| Formula | Symmetry | Theory | Result |
|---|---|---|---|
| Ta₄WMo₃ | No. 47 | r²SCAN | colour CIELAB (L*) 76; colour CIELAB (a*) 3; colour CIELAB (b*) 1; colour CIELAB (C*) 3 |
| C₆H₈BrNO | No. 14 | r²SCAN+rVV10 | hole mass (along a) 1.9 m_e; hole mass (along b) 3.4 m_e; hole mass (normal to the ab plane) 48 m_e |
| Ca₂CrH₆ | No. 225 | HSE | theoretical band gap 0.64 eV |
| ZrCoIn₅ | No. 123 | r²SCAN | quadrupole coupling size (Co) 10.1 MHz; highest NQR line (Co) 2.16 MHz |
| Ta₄Nb₃Mo | No. 123 | r²SCAN | colour CIELAB (L*) 75; colour CIELAB (a*) 4; colour CIELAB (b*) -2; colour CIELAB (C*) 4 |
| CsLiRu2O8 | C2/m | r²SCAN | Curie temperature 76 K; mean field temperature 130 K; Curie Weiss temperature 130 K; magnon bandwidth 108 meV |
| NbAl₂ | No. 65 | r²SCAN | absorption of a small sphere in water (400 to 700 nm) 14 μm²/μm³; absorption of a small sphere in water (700 to 1350 nm) 4.9 μm²/μm³ |
| Sc₆RhIn₅ | No. 65 | r²SCAN | absorption of a small sphere in water (400 to 700 nm) 15 μm²/μm³; absorption of a small sphere in water (700 to 1350 nm) 5.2 μm²/μm³ |
| Ti3AlC2 | P63/mmc | r²SCAN | states at the Fermi level per eV per atom of its element (Ti 3d) 0.46; states at the Fermi level per eV per atom of its element (Al 3p) 0.15; states at the Fermi level per eV per atom of its element (C 2p) 0.030 |
| Ag₃FeF₈ | No. 1 | r²SCAN+U | energy above hull 71 meV/atom; density 4.47 g/cm³ |
| CdIr2F12 | C2/c | r²SCAN | electrons per atom (filled shells, Cd 4d) 10; band centre from the valence band top (filled shells, Cd 4d) -6.89 eV; electrons per atom (filled shells, Ir 5d) 6.0; band centre from the valence band top (filled shells, Ir 5d) -4.66 eV; electrons per atom (filled shells, F 2p) 5.5; band centre from the valence band top (filled shells, F 2p) -4.25 eV |
| Zr3Pt | Cmcm | r²SCAN | absorption of a small sphere in water (400 to 700 nm) 13 μm²/μm³; absorption of a small sphere in water (700 to 1350 nm) 3.8 μm²/μm³ |